ordered In₀.₂₅Ga₀.₂₅Al₀.₅N in Pm; PBEsol; calculated density: 5.180 g cm⁻³; ⟨d_NN⟩: 1.928 Å
Ta5Al2C3 in R-3m; PBEsol; calculated density: 12.24 g cm⁻³; ⟨d_NN⟩: 2.309 Å; cell parameter a: 3.074 Å; unit-cell parameter c: 49.50 Å; average distance from the Ta site to its first coordination shell: 2.182 Å
AgCo₆Ni in P6̄m2; r2SCAN; calculated density: 9.363 g cm⁻³; ⟨d_NN⟩: 2.467 Å; cell parameter a: 5.092 Å; unit-cell parameter c: 4.109 Å; ⟨d_NN⟩ (Ag site, 12-fold coordination): 2.563 Å
scandium tantalate in P4̄m2; PBE; calculated density: 7.457 g cm⁻³; ⟨d_NN⟩: 2.016 Å; cell parameter a: 3.509 Å; unit-cell parameter c: 5.241 Å; ⟨d_NN⟩ (Sc site, 4-fold coordination): 2.056 Å
Hf₂LaNaTe₆ in Amm2; PBE; calculated density: 5.888 g cm⁻³; ⟨d_NN⟩: 2.887 Å; cell parameter a: 11.18 Å; b: 7.805 Å; unit-cell parameter c: 8.302 Å; ⟨d_NN⟩ (Te site, 2-fold coordination): 2.846 Å
BiSbTe₃ in R3m, R3m configuration, 33% heteroatomic pairs; PBE+D3(BJ); calculated density: 7.287 g cm⁻³; ⟨d_NN⟩: 3.063 Å
HS in Fm3̄m; r²SCAN+rVV10; calculated density: 2.862 g cm⁻³; ⟨d_NN⟩: 2.125 Å; cell parameter a: 4.249 Å; shortest interatomic distance involving H: 2.125 Å
LaMgO₄Y in I4mm; PBEsol; calculated density: 5.965 g cm⁻³; ⟨d_NN⟩: 2.063 Å; cell parameter a: 3.818 Å; unit-cell parameter c: 12.07 Å; average distance from the Y site to its first coordination shell: 2.208 Å